Calculated properties

According to r2SCAN+U, Rb4PuF10 (space group C2/m) has a mean Bader charge (Rb) of 0.92 e, a mean Bader charge (Pu) of 2.98 e and a mean Bader charge (F) of -0.67 e. At the r2SCAN+rVV10 level, C13H15NO6 (space group #4) shows a mean Bader charge (C) of 0.21 e, a mean Bader charge (H) of 0.18 e, a mean Bader charge (O) of -0.98 e and a mean Bader charge (N) of 0.42 e. At the r2SCAN+rVV10 level, ZnCeFrSe3 (space group #63) shows a mean Bader charge (Fr) of 0.82 e, a mean Bader charge (Ce) of 1.80 e, a mean Bader charge (Zn) of 0.72 e and a mean Bader charge (Se) of -1.11 e. At the DFT-r2SCAN level, K2Sb2(SO4)F6 (space group P21/c) shows a mean Bader charge (K) of 0.92 e, a mean Bader charge (Sb) of 2.19 e, a mean Bader charge (S) of 4.05 e, a mean Bader charge (O) of -1.42 e and a mean Bader charge (F) of -0.76 e. At the r2SCAN+rVV10 level, SrGeS3 (space group #12) shows a mean Bader charge (Sr) of 1.59 e, a mean Bader charge (Ge) of 1.44 e and a mean Bader charge (S) of -1.01 e. At the r2SCAN+rVV10 level, PtAgH2Cl8 (space group #12) shows a mean Bader charge (Ag) of 0.86 e, a mean Bader charge (Pt) of 1.08 e, a mean Bader charge (H) of 0.38 e and a mean Bader charge (Cl) of -0.34 e. At the DFT-r2SCAN level, Ca3Au2Al7 (space group R-3m) shows a mean Bader charge (Ca) of 1.32 e, a mean Bader charge (Au) of -2.32 e and a mean Bader charge (Al) of 0.10 e. At the DFT-r2SCAN level, antiperovskite InSc3B (space group #221) shows a mean Bader charge (Sc) of 1.52 e, a mean Bader charge (In) of -2.05 e and a mean Bader charge (B) of -2.49 e. At the DFT-r2SCAN level, YBO3 (space group #167) shows a mean Bader charge (Y) of 2.33 e, a mean Bader charge (B) of 2.41 e and a mean Bader charge (O) of -1.58 e. According to DFT-r2SCAN, NaTl3Mo2O8 (space group P-3m1) has a mean Bader charge (Na) of 0.90 e, a mean Bader charge (Tl) of 0.81 e, a mean Bader charge (Mo) of 2.66 e and a mean Bader charge (O) of -1.08 e. According to r2SCAN+rVV10, SnSbTeSe2 (space group #11) has a mean Bader charge (Sn) of 0.99 e, a mean Bader charge (Sb) of 0.82 e, a mean Bader charge (Te) of -0.44 e and a mean Bader charge (Se) of -0.68 e. According to DFT-r2SCAN, PdRh3Si2 (space group #26) has a mean Bader charge (Rh) of -0.61 e, a mean Bader charge (Pd) of -0.23 e and a mean Bader charge (Si) of 1.03 e. At the DFT-r2SCAN level, ZrMg12Sc3 (space group #123) shows a mean Bader charge (Sc) of 0.91 e, a mean Bader charge (Mg) of 0.11 e and a mean Bader charge (Zr) of -4.09 e. According to DFT-r2SCAN, La2Ir4AlSi3 (space group P-4m2) has a mean Bader charge (La) of 1.61 e, a mean Bader charge (Ir) of -1.86 e, a mean Bader charge (Al) of 1.94 e and a mean Bader charge (Si) of 0.76 e. According to r2SCAN+U, Tl2NiPu3O12 (space group P-1) has a mean Bader charge (Tl) of 0.86 e, a mean Bader charge (Ni) of 1.45 e, a mean Bader charge (Pu) of 2.77 e and a mean Bader charge (O) of -0.96 e. According to DFT-r2SCAN, Al5Zn4 (space group #139) has a mean Bader charge (Zn) of -0.37 e and a mean Bader charge (Al) of 0.30 e. According to DFT-r2SCAN, Ba4YIr3O12 (space group C2/m) has a mean Bader charge (Ba) of 1.62 e, a mean Bader charge (Y) of 2.19 e, a mean Bader charge (Ir) of 1.75 e and a mean Bader charge (O) of -1.16 e. According to r2SCAN+rVV10, BaCuPuSe3 (space group Cmcm) has a mean Bader charge (Ba) of 1.45 e, a mean Bader charge (Cu) of 0.30 e, a mean Bader charge (Pu) of 1.69 e and a mean Bader charge (Se) of -1.15 e. According to r2SCAN+rVV10, C6H8MnN10O2 (space group #41) has a mean Bader charge (Mn) of 1.57 e, a mean Bader charge (C) of 1.01 e, a mean Bader charge (O) of -1.27 e, a mean Bader charge (N) of -0.65 e and a mean Bader charge (H) of 0.18 e. At the r2SCAN+rVV10 level, GaSiAsSe (space group #156) shows a mean Bader charge (Ga) of 0.78 e, a mean Bader charge (Si) of 0.77 e, a mean Bader charge (As) of -0.81 e and a mean Bader charge (Se) of -0.73 e. According to DFT-r2SCAN, Pd3Co (space group #194) has a mean Bader charge (Co) of 0.58 e and a mean Bader charge (Pd) of -0.19 e. According to r2SCAN+U, CaNiGe2O6 (space group P21/c) has a mean Bader charge (Ca) of 1.65 e, a mean Bader charge (Ni) of 1.36 e, a mean Bader charge (Ge) of 2.46 e and a mean Bader charge (O) of -1.32 e. At the DFT-r2SCAN level, antiperovskite Fe3RhN (space group Pm-3m) shows a mean Bader charge (Fe) of 0.78 e, a mean Bader charge (Rh) of -0.78 e and a mean Bader charge (N) of -1.54 e. At the DFT-r2SCAN level, Ba2AlTaO6 (space group R-3m) shows a mean Bader charge (Ba) of 1.60 e, a mean Bader charge (Al) of 2.58 e, a mean Bader charge (Ta) of 2.92 e and a mean Bader charge (O) of -1.45 e.